Calculated properties

Task: estimate the r²SCAN+rVV10 result for the (100) surface plane of Cu1 Pt2 (C2/m).
Answer: surface formation energy 2.0 J m⁻²

Task: estimate the r²SCAN result for the (001) surface plane of Bi1 Br2 Cl1 S1 Se3 W2 (C2).
Answer: surface formation energy 0.0 J m⁻²

Task: estimate the r²SCAN+rVV10 result for the (211) surface plane of In6 Li5 Pd4 Rh1 (F-43m) (remark: perhaps lowered by a distortion).
Answer: surface formation energy 1.1 J m⁻²

Q: What does r²SCAN give for the (1-12) surface of Mg11BeSnSi11As24 (P1)?
A: The surface formation energy is 0.7 J m⁻².

Q: What does r²SCAN give for the (10-11) surface plane of F48 Mg8 Po1 Si7 (R-3)?
A: The surface formation energy is 0.9 J m⁻².

Q: What does r²SCAN+rVV10 give for the (111) surface plane of Li1 Pb1 Pt1 (F-43m)?
A: The surface formation energy is 0.8 J m⁻².

Q: What does r²SCAN+rVV10 give for the (001) surface of Li5Ag3Sn4O12 (C2/m)?
A: The surface formation energy is 0.9 J m⁻².

Task: estimate the PBEsol result for the (110) surface plane of Al2 Hf1 Li1 (Fm-3m).
Answer: surface formation energy 1.3 J m⁻²

Task: estimate the PBEsol result for the (0001) surface plane of B8 V3 (P6/mmm).
Answer: surface formation energy 1.8 J m⁻²

Task: estimate the r²SCAN result for the (010) surface plane of Al1 As1 Ru2 (P2_1) (remark: may be polar).
Answer: surface formation energy 1.9 J m⁻²

Task: estimate the r²SCAN result for the (211) surface of La3AlC (Imma).
Answer: surface formation energy 0.8 J m⁻²

Task: estimate the r²SCAN result for the (110) surface plane of Li3 Mg2 Nb1 S8 Zn2 (P-4).
Answer: surface formation energy 0.5 J m⁻²

Q: What does r²SCAN give for the (11-22) surface plane of Os1 Re3 Y1 Zr1 (P-6m2)?
A: The surface formation energy is 2.7 J m⁻².

Q: What does r²SCAN give for the (001) surface plane of N2 O6 Sc7 (Cmcm)?
A: The surface formation energy is 1.1 J m⁻².

Task: estimate the r²SCAN result for the (22-1) surface plane of Ga7 Mn3 (C2/m).
Answer: surface formation energy 0.8 J m⁻²

Task: estimate the r²SCAN result for the (110) surface of LiTb4Ni (P4/mcc).
Answer: surface formation energy 0.7 J m⁻²